DFT results

With a learned potential, we obtain for non-crystalline 64.9MgO–23.6Al₂O₃–11.5Ta₂O₅ (mol%) a mass density (ρ) of 4.297 g/cm³, a total atomic number density of 84.17 atoms/nm³ and an average cation coordination of 4.895.
With DFT-r2SCAN, we obtain for a-Fe₆₆B₃₄ (remark: a learned potential made the glass) a mass density (ρ) of 7.085 g/cm³, a CN_avg of 12.0, a bond length averaged over all bonds of 2.388 angstrom and an E_form of -0.0525 eV per atom.
Calculations on a-Ca₅₀La₃₀Zr₂₀ with DFT-r2SCAN (remark: a learned potential made the glass) yield a mass density (ρ) of 3.560 g/cm³, a CN_avg of 12.2, a bond length averaged over all bonds of 3.741 angstrom and an E_form of 0.168 eV per atom.
With DFT-r2SCAN, we obtain for a-Fe₆₆B₁₇C₉Mo₈ (remark: a learned potential made the glass) a mass density (ρ) of 7.503 g/cm³, a CN_avg of 11.7, a bond length averaged over all bonds of 2.460 angstrom and an E_form of 0.109 eV per atom.
Calculations on a-Ca₇₀Ti₂₀Cu₁₀ with DFT-r2SCAN (remark: a learned potential made the glass) yield a mass density (ρ) of 2.102 g/cm³, a CN_avg of 12.0, a bond length averaged over all bonds of 3.604 angstrom and an E_form of 0.142 eV per atom.
Calculations on non-crystalline 38.1Ta₂O₅–41.3HfO₂–11.9Al₂O₃–8.7Nb₂O₅ (mol%) with r²SCAN+rVV10 (remark: a learned potential made the glass) yield a mass density (ρ) of 7.035 g/cm³, an elastic modulus (E) of 95.5 GPa, an average cation CN of 5.53, a bond length averaged over all bonds of 1.981 angstrom and an E_form of -3.18 eV per atom.
With r²SCAN+rVV10, we obtain for non-crystalline 66.7SiO₂–30B₂O₃–3.3K₂O (mol%) (remark: a learned potential made the glass) a mass density (ρ) of 2.081 g/cm³, an elastic modulus (E) of 37.6 GPa, an average cation CN of 3.72, a bond length averaged over all bonds of 1.661 angstrom and an E_form of -2.77 eV per atom.
With r²SCAN+rVV10, we obtain for non-crystalline Sb₂₈Ge₁₂Se₆₀ (remark: a learned potential made the glass) a mass density (ρ) of 4.916 g/cm³, an elastic modulus (E) of 19.0 GPa, a CN_avg of 2.62, a bond length averaged over all bonds of 2.562 angstrom and an E_form of -0.190 eV per atom.